Calculated properties

PET-OMAD-S (machine-learned potential) run on GaGeSb (R-3m, No. 166) (remark: metallic, and in good metals electrons carry most of the heat; the lattice part leaves out scattering by electrons, so may be too high) finished: lowest optical phonon at the zone centre (negative if imaginary) = 34.02 cm⁻¹, mean lattice thermal conductivity at 300 K = 12.62 W/(m K), lattice thermal conductivity across the c axis at 300 K = 12.72 W/(m K), lattice thermal conductivity along the c axis at 300 K = 12.41 W/(m K), mean lattice thermal conductivity at 300 K with a single isotope of each element = 12.94 W/(m K)
HSE06 run on In3Ga4P6As (R3m, No. 160), -1.5% isotropic strain within the (0001) plane finished: lowest optical phonon at the zone centre (negative if imaginary) = 36.14 cm⁻¹
PET-OMat-S (machine-learned potential) run on La2AuAg3 (Pmm2, No. 25), under an applied pressure of 4 GPa finished: lowest optical phonon at the zone centre (negative if imaginary) = 55.61 cm⁻¹
r2SCAN run on Sn2HfSiO8 (Imm2, No. 44) finished: lowest optical phonon at the zone centre (negative if imaginary) = 71.16 cm⁻¹, mean lattice thermal conductivity at 300 K = 13.19 W/(m K), mean lattice thermal conductivity at 300 K with a single isotope of each element = 13.40 W/(m K)
B1WC run on TiRuAl2 (F-43m, No. 216), under an applied pressure of 4 GPa finished: lowest optical phonon at the zone centre (negative if imaginary) = 210.2 cm⁻¹
PET-OMAD-S (machine-learned potential) run on ScHf2Pt3 (P4/mmm, No. 123) finished: lowest optical phonon at the zone centre (negative if imaginary) = 43.59 cm⁻¹
MACE-MPA-0 (machine-learned potential) run on RbCrF6 (R-3, No. 148), -3.6% isotropic strain within the (0001) plane finished: lowest optical phonon at the zone centre (negative if imaginary) = 40.99 cm⁻¹
r2SCAN run on Cd3STe2 (Imm2, No. 44), -1% isotropic strain within the (001) plane finished: lowest optical phonon at the zone centre (negative if imaginary) = 35.13 cm⁻¹
r2SCAN run on HfFe4Pd (F-43m, No. 216) finished: lowest optical phonon at the zone centre (negative if imaginary) = 120.7 cm⁻¹
r2SCAN run on Sr2ZnPAs (Cmc21, No. 36) finished: lowest optical phonon at the zone centre (negative if imaginary) = 70.52 cm⁻¹, mean lattice thermal conductivity at 300 K = 1.484 W/(m K), mean lattice thermal conductivity at 300 K with a single isotope of each element = 1.490 W/(m K)
HISS+SOC run on AgInI4 (I-4, No. 82), under an applied pressure of 3 GPa finished: lowest optical phonon at the zone centre (negative if imaginary) = 38.69 cm⁻¹
PET-OMat-S (machine-learned potential) run on Nb5Ag (P4/mmm, No. 123) finished: lowest optical phonon at the zone centre (negative if imaginary) = 62.99 cm⁻¹